DFT results

At the WC level, KGaSiO4 (P6_3, no. 173) shows a calculated E_g of 4.03 eV.